- the reaction MoH2(EtCp)2* → MoH2(cyclo[C(CH2CH2)CHCHCHCH])(EtCp)* + H* on Mo(110) precovered with 9.1 H per nm², 1.75 nm² cell: rev-vdW-DF2 (remark: this method missed its lab check on clean surfaces' barriers) saddle-point energy with respect to the gaseous reactant -3.46 eV, ΔE$_{a}$,app (covered − clean), with gas-phase reference states 0.61 eV
- dissociation of adsorbed CH$_{3}$CH$_{2}$OH into adsorbed CH$_{2}$CH$_{2}$OH and H on Cl-precovered Ru(0001) (5.9 Cl atoms per nm²), slab cell with a surface area of 1.02 nm²: rev-vdW-DF2 (remark: this method missed its lab check on clean surfaces' barriers; the barrier may be too high, as the path starts above the reactants' lowest state; any barrier to entering the layer is left out) saddle-point energy with respect to the gaseous reactant -0.17 eV